First-principles data

Within DFT-r2SCAN, tetragonal ScZrZnAl (P4mm, #99) is found to have a nearest neighbours (Sc–Zn) of 2.83 Å, a nearest neighbours (Zr–Zn) of 2.90 Å and a nearest neighbours (Sc–Al) of 2.93 Å.
Within DFT-r2SCAN, Sr4CuRu3O12 (Im-3m) is found to have a net moment of 0.0 μB per atom.
Ba2Gd(CO3)2F3 (Pbcn) was studied in DFT-r2SCAN, where its energy of formation equals -3.0 eV per atom.
Within DFT-r2SCAN, orthorhombic YAgAu (Cmcm, #63) is found to have a reflectance (450 nm) of 49 %, a reflectance (550 nm) of 51 %, a reflectance (633 nm) of 53 % and a reflectance (650 nm) of 53 %.
Within r²SCAN+rVV10, tetragonal CuAlGeTe4 (I-4, #82) is found to have a gap slope with pressure of -65.5 meV/GPa, a calculated gap slope with log volume of 2.58 eV, a calculated least direct gap slope with log volume of -1.13 eV and a hydrostatic bulk modulus of 39.4 GPa.
Within DFT-r2SCAN, monoclinic Na4CuPoO6 (C2/c, #15) is found to have a net moment of 0.0 μB per atom.
cubic TiVWMn (F-43m, #216) was studied in DFT-r2SCAN, where its interband ε2 (3 eV) equals 21 and its interband ε2 (5 eV) equals 16.
Within r²SCAN+rVV10, orthorhombic SrCaZnSbP (Cmc21, #36) is found to have an energy of formation of -1.0 eV per atom.
Within r²SCAN+rVV10, rhombohedral RhI3 (R-3, #148) is found to have a mean electron mass of 2.10 electron masses.
monoclinic YAu2Sn2 (P21/m, #11) was studied in DFT-r2SCAN, where its electrons per atom (filled shells, Sn 5p) equals 2.8 and its band centre from the Fermi level (filled shells, Sn 5p) equals -3.02 eV.
orthorhombic Sr2Zn3O5 (Immm, #71) was studied in DFT-r2SCAN, where its electrons per atom (filled shells, Zn 3d) equals 9.9, its band centre from the valence band top (filled shells, Zn 3d) equals -5.71 eV, its electrons per atom (filled shells, O 2p) equals 5.4 and its band centre from the valence band top (filled shells, O 2p) equals -2.88 eV.
triclinic C6H7O3F (P1, #1) was studied in DFT-HSE06, where its calculated least direct gap equals 6.84 eV and its calculated band gap with spin-orbit coupling equals 6.77 eV.